Simulation summary

Calculations on an O atom (bonded to 2 Ga and 1 Zn; 2.98 Å from the defect) at an O vacancy (charge +2; the missing O was bonded to 1 In and 2 Ga; nearest metals Ga at 1.9 Å, Ga at 2.0 Å, In at 2.6 Å, In at 3.0 Å and Zn at 3.5 Å) in low-density amorphous InGaZnO4 (5.24 g/cm³) with r2SCAN (remark: not checked against measurements; a learned potential made the glass; without the cell's charged background, about 0.2 eV higher per unit of positive charge; with the core hole its sign may differ) yield an initial-state oxygen 1s core-electron binding energy minus its mean value in the film without defects of 0.69 eV and an O 1s binding energy shift without final-state effects, relative to the same atom in the absence of the defect of 0.53 eV.
Calculations on an O atom (bonded to 4 Zn; 2.67 Å from the defect) at an O vacancy holding one H (charge +1; as H on metal; the missing O was bonded to 2 In and 2 Zn; nearest metals Zn at 1.8 Å, In at 2.2 Å, In at 2.4 Å, Zn at 2.6 Å and Zn at 3.0 Å) in amorphous InZnO_x (In/Zn = 1/3) with r2SCAN (remark: not checked against measurements; a learned potential made the glass; without the cell's charged background, about 0.2 eV higher per unit of positive charge; with the core hole its sign may differ) yield an initial-state oxygen 1s core-electron binding energy minus its mean value in the film without defects of 0.55 eV and an O 1s binding energy shift without final-state effects, relative to the same atom in the absence of the defect of 0.16 eV.
With r2SCAN, we obtain for an O atom (bonded to 4 Zn; 3.21 Å from the defect) at an O vacancy (charge +2; the missing O was bonded to 4 Zn; nearest metals Zn at 2.4 Å, Zn at 2.5 Å, Zn at 2.5 Å, Zn at 2.7 Å and Zn at 3.6 Å) in amorphous GaZnO_x (Ga/Zn = 1/5) (remark: not checked against measurements; a learned potential made the glass; without the cell's charged background, about 0.2 eV higher per unit of positive charge; with the core hole its sign may differ) an initial-state oxygen 1s core-electron binding energy minus its mean value in the film without defects of 0.40 eV and an O 1s binding energy shift without final-state effects, relative to the same atom in the absence of the defect of 0.43 eV.
Calculations on an O atom (bonded to 1 In and 2 Ga; 3.18 Å from the defect) at an O vacancy (charge +2; the missing O was bonded to 2 In, 1 Ga and 1 Zn; nearest metals Ga at 1.7 Å, Zn at 2.1 Å, In at 2.4 Å, In at 2.5 Å and In at 3.5 Å) in non-crystalline In–Ga–Zn oxide with [In]:[Ga]:[Zn] = 2:3:1 with r2SCAN (remark: not checked against measurements; a learned potential made the glass; includes a lasting rearrangement of the glass; without the cell's charged background, about 0.2 eV higher per unit of positive charge; with the core hole its sign may differ) yield an initial-state oxygen 1s core-electron binding energy minus its mean value in the film without defects of 0.49 eV and an O 1s binding energy shift without final-state effects, relative to the same atom in the absence of the defect of -0.05 eV.
With r2SCAN, we obtain for an O atom (bonded to 1 In, 1 Ga and 1 Zn; to 1 In, 1 Ga and 2 Zn without the defect; 2.37 Å from the defect) at an O vacancy (charge +2; the missing O was bonded to 2 In and 2 Zn; nearest metals Zn at 2.4 Å, In at 2.4 Å, In at 2.4 Å, Zn at 2.9 Å and Zn at 3.4 Å) in amorphous In-Ga-Zn oxide (In:Ga:Zn = 1:1:4) (remark: not checked against measurements; a learned potential made the glass; without the cell's charged background, about 0.2 eV higher per unit of positive charge; with the core hole its sign may differ) an initial-state oxygen 1s core-electron binding energy minus its mean value in the film without defects of 0.35 eV and an O 1s binding energy shift without final-state effects, relative to the same atom in the absence of the defect of 0.43 eV.
With r2SCAN, we obtain for an O atom (bonded to 3 In; 1.87 Å from the defect) at interstitial H (charge +1; as a hydroxyl; nearest metals In at 2.5 Å, Ga at 2.6 Å, In at 2.7 Å, In at 2.7 Å and In at 2.8 Å) in non-crystalline In–Ga–Zn oxide with [In]:[Ga]:[Zn] = 3:1:1 (remark: not checked against measurements; a learned potential made the glass; without the cell's charged background, about 0.2 eV higher per unit of positive charge; with the core hole its sign may differ) an initial-state oxygen 1s core-electron binding energy minus its mean value in the film without defects of 0.09 eV and an O 1s binding energy shift without final-state effects, relative to the same atom in the absence of the defect of 0.38 eV.
Calculations on an O atom (bonded to 1 In, 1 Ga and 1 Zn; 2.44 Å from the defect) at interstitial H (charge +1; as a hydroxyl; nearest metals Zn at 2.3 Å, In at 2.6 Å, In at 2.7 Å, In at 2.9 Å and In at 2.9 Å) in non-crystalline In–Ga–Zn oxide with [In]:[Ga]:[Zn] = 2:1:1 with r2SCAN (remark: not checked against measurements; a learned potential made the glass; without the cell's charged background, about 0.2 eV higher per unit of positive charge; with the core hole its sign may differ) yield an initial-state oxygen 1s core-electron binding energy minus its mean value in the film without defects of -0.09 eV and an O 1s binding energy shift without final-state effects, relative to the same atom in the absence of the defect of 0.13 eV.
With r2SCAN, we obtain for an O atom (bonded to 2 In and 1 Ga; 3.65 Å from the defect) at an O vacancy (charge +2; the missing O was bonded to 3 In; nearest metals In at 1.7 Å, In at 2.3 Å, In at 2.4 Å, In at 3.1 Å and In at 3.3 Å) in non-crystalline In–Ga–Zn oxide with [In]:[Ga]:[Zn] = 10:1:1 (remark: not checked against measurements; a learned potential made the glass; includes a lasting rearrangement of the glass; without the cell's charged background, about 0.2 eV higher per unit of positive charge; with the core hole its sign may differ) an initial-state oxygen 1s core-electron binding energy minus its mean value in the film without defects of -0.17 eV and an O 1s binding energy shift without final-state effects, relative to the same atom in the absence of the defect of -0.34 eV.